DFT results

r²SCAN predicts that LaIrGe2 [Cmcm] has a N(E) within ~0.2 eV of EF of 0.490 states/eV per atom.
r²SCAN predicts that the (100) surface of LaCoGeN [P4/nmm] (5.7 Å film) has a N(E) within ~0.2 eV of EF of 0.465 states/eV per atom, a spin polarisation near the Fermi level of -18.48 % and a largest atomic spin magnetic moment of 1.632 μ_B.
r2SCAN+rVV10 gives the (0001) surface of Co2Pt3Ni [P-3m1] (12.9 Å film) a N(E) within ~0.2 eV of EF of 0.889 states/eV per atom and a largest atomic spin magnetic moment of 2.137 μ_B.
r²SCAN predicts that the WGe2 (100) surface [Pnma] (9.5 Å film) has a N(E) within ~0.2 eV of EF of 0.629 states/eV per atom.
r2SCAN+SOC gives the CaMgYZn (110) surface [F-43m] (5.2 Å film) a N(E) within ~0.2 eV of EF of 0.618 states/eV per atom.
mBEEF gives a (110)-oriented film of ScIrGa2 (about 8 Å thick (on the ordered crystal's own axes), with Mg for the outermost Sc) a N(E) within ~0.2 eV of EF of 0.381 states/eV per atom.
vdW-DF2 gives the (10-10) surface of Sc4AgCu2Ga [R-3m] (4.0 Å film) a N(E) within ~0.2 eV of EF of 1.192 states/eV per atom.
HSE gives the NiNbGe2 (101) surface [P4/nmm] (10.1 Å film) a N(E) within ~0.2 eV of EF of 0.344 states/eV per atom, a spin polarisation near the Fermi level of 7.91 % and a largest atomic spin magnetic moment of 0.617 μ_B.
rev-vdW-DF2 predicts that the TaIr3 (0001) surface [R-3m] (4.5 Å film) has a N(E) within ~0.2 eV of EF of 1.251 states/eV per atom.
HSE12s gives a (001)-oriented film of Fe2Pd8Au (about 12 Å thick (on the ordered crystal's own axes)) a N(E) within ~0.2 eV of EF of 0.289 states/eV per atom, a spin polarisation near the Fermi level of -38.82 % and a largest atomic spin magnetic moment of 4.010 μ_B.
r²SCAN predicts that the NiCu2 (0001) surface [P-3m1] (18.4 Å film) has a N(E) within ~0.2 eV of EF of 0.574 states/eV per atom.
LDA gives the (100) surface of AuAl [Pnma] (6.2 Å film) a N(E) within ~0.2 eV of EF of 0.319 states/eV per atom.
GGA-PBEsol predicts that the ScAu8Ga2 (001) surface [C2/m] (6.5 Å film) has a N(E) within ~0.2 eV of EF of 0.382 states/eV per atom.
HSEsol gives the TaPd2 (001) surface [I4/mmm] (4.2 Å film) a N(E) within ~0.2 eV of EF of 0.877 states/eV per atom.
r2SCAN+SOC gives the Y2PtIn (110) surface [P4/mmm] (5.0 Å film) a N(E) within ~0.2 eV of EF of 0.824 states/eV per atom.
HSE predicts that the Ni3CuAl2 (100) surface [Cmmm] (3.5 Å film) has a N(E) within ~0.2 eV of EF of 0.446 states/eV per atom.
LDA gives the (001) surface of Sc3GeTe2 [Fddd] (12.0 Å film) a N(E) within ~0.2 eV of EF of 0.647 states/eV per atom.
HSE gives the ordered NiGa0.8Al0.2 (110) surface [P4/mmm] (4.1 Å film) a N(E) within ~0.2 eV of EF of 0.497 states/eV per atom.
r2SCAN+SOC predicts that the Pt2Pd2Sn (100) surface [C2/m] (9.4 Å film) has a N(E) within ~0.2 eV of EF of 0.670 states/eV per atom.
GGA-PBEsol gives the (001) surface of PtPd8 [I4/mmm] (3.9 Å film) a N(E) within ~0.2 eV of EF of 2.019 states/eV per atom.
r2SCAN+SOC gives the PdAuSn (110) surface [I4mm] (7.5 Å film) a N(E) within ~0.2 eV of EF of 0.413 states/eV per atom.
vdW-DF-C09 gives the FePd3Cu (110) surface [Cmcm] (7.6 Å film) a N(E) within ~0.2 eV of EF of 0.735 states/eV per atom and a largest atomic spin magnetic moment of 3.384 μ_B.
rMS-RPBEl gives the LaPdAgSn2 (100) surface [P4/nmm] (4.6 Å film) a N(E) within ~0.2 eV of EF of 0.716 states/eV per atom.
GGA-PBEsol predicts that the Y5SiSe4 (100) surface [I4/m] (13.6 Å film) (remark: doubtful) has a N(E) within ~0.2 eV of EF of 0.484 states/eV per atom.
r2SCAN+rVV10 gives Sc3Pd2 [P4/mbm] a N(E) within ~0.2 eV of EF of 0.899 states/eV per atom.
HSE12s+SOC predicts that the (11-20) surface of Bi2AsS [R-3m] (6.0 Å film) (remark: doubtful) has a N(E) within ~0.2 eV of EF of 0.346 states/eV per atom.
GGA-PBEsol gives WPt5 [R32] a N(E) within ~0.2 eV of EF of 0.885 states/eV per atom, a Voigt–Reuss–Hill shear modulus of 95.52 GPa, a Hill-averaged Young's modulus of 259.8 GPa, an elastic tensor component C11 of 457.8 GPa, an elastic tensor component C12 of 239.6 GPa and an elastic tensor component C13 of 227.3 GPa.
r²SCAN predicts that the (010) surface of Mg4La2PtCu [Amm2] (4.3 Å film) has a N(E) within ~0.2 eV of EF of 0.573 states/eV per atom.
r2SCAN+rVV10 predicts that BaPd2Ge [R-3m] has a N(E) within ~0.2 eV of EF of 0.573 states/eV per atom and an average Fermi velocity of 5.887 10⁵ m/s.
r²SCAN predicts that the La6PtSe5 (010) surface [C2/m] (19.1 Å film) has a N(E) within ~0.2 eV of EF of 0.648 states/eV per atom.
v2-sregTM predicts that the GdRuSi (100) surface [P4/nmm] (8.3 Å film) has a N(E) within ~0.2 eV of EF of 0.777 states/eV per atom, a spin polarisation near the Fermi level of -6.51 % and a largest atomic spin magnetic moment of 6.890 μ_B.
HSE gives the (110) surface of Ag4Cu [I4/m] (13.4 Å film) a N(E) within ~0.2 eV of EF of 0.241 states/eV per atom.